Calculated properties

* AlMg2 (No. 189): r²SCAN 3p-projected local density of states at the Fermi level per eV per aluminum atom 0.50
* Al7AgCa2 (No. 115): r²SCAN 3d-projected local density of states at the Fermi level per eV per calcium atom 0.24, 4d-projected local density of states at the Fermi level per eV per silver atom 0.051, 3p-projected local density of states at the Fermi level per eV per aluminum atom 0.19
* Ti3Rh5Pd (P63/mcm): r²SCAN 3d-projected local density of states at the Fermi level per eV per titanium atom 0.62, 4d-projected local density of states at the Fermi level per eV per rhodium atom 0.53, 4d-projected local density of states at the Fermi level per eV per palladium atom 0.22
* CuPdBa2 (No. 160): r²SCAN+rVV10 5d-projected local density of states at the Fermi level per eV per barium atom 1.12, 4d-projected local density of states at the Fermi level per eV per palladium atom 0.22, 3d-projected local density of states at the Fermi level per eV per copper atom 0.11
* GaNi2Y (No. 51): r²SCAN 4d-projected local density of states at the Fermi level per eV per yttrium atom 0.43, 3d-projected local density of states at the Fermi level per eV per nickel atom 0.48, 4s-projected local density of states at the Fermi level per eV per gallium atom 0.033, 4p-projected local density of states at the Fermi level per eV per gallium atom 0.33
* AuIr4La8 (No. 166): r²SCAN 5d-projected local density of states at the Fermi level per eV per lanthanum atom 0.91, 4f-projected local density of states at the Fermi level per eV per lanthanum atom 0.075, 5d-projected local density of states at the Fermi level per eV per iridium atom 0.10, 5d-projected local density of states at the Fermi level per eV per gold atom 0.046
* AlNi16La2 (No. 160): r²SCAN 5d-projected local density of states at the Fermi level per eV per lanthanum atom 0.29, 4f-projected local density of states at the Fermi level per eV per lanthanum atom 0.044, 3d-projected local density of states at the Fermi level per eV per nickel atom 0.99, 3p-projected local density of states at the Fermi level per eV per aluminum atom 0.22
* Zn4PdLa2Ge3 (No. 115): r²SCAN 5d-projected local density of states at the Fermi level per eV per lanthanum atom 0.81, 4f-projected local density of states at the Fermi level per eV per lanthanum atom 0.087, 4d-projected local density of states at the Fermi level per eV per palladium atom 0.20, 3d-projected local density of states at the Fermi level per eV per zinc atom 0.012, 4s-projected local density of states at the Fermi level per eV per germanium atom 0.025, 4p-projected local density of states at the Fermi level per eV per germanium atom 0.24
* Zn4Ag8Sc (No. 139): r²SCAN 3d-projected local density of states at the Fermi level per eV per scandium atom 1.50, 4d-projected local density of states at the Fermi level per eV per silver atom 0.045, 3d-projected local density of states at the Fermi level per eV per zinc atom 0.007
* Co2B (I4/mcm): r²SCAN 3d-projected local density of states at the Fermi level per eV per cobalt atom 0.52, 2p-projected local density of states at the Fermi level per eV per boron atom 0.11
* Zn3HgCs2F12 (No. 12): r²SCAN 5d-projected local density of states at the Fermi level per eV per mercury atom 0.33, 3d-projected local density of states at the Fermi level per eV per zinc atom 0.34, 2p-projected local density of states at the Fermi level per eV per fluorine atom 0.21
* Ca3Ga2Al4 (C2/m): r²SCAN 3d-projected local density of states at the Fermi level per eV per calcium atom 0.30, 4s-projected local density of states at the Fermi level per eV per gallium atom 0.028, 4p-projected local density of states at the Fermi level per eV per gallium atom 0.22, 3p-projected local density of states at the Fermi level per eV per aluminum atom 0.25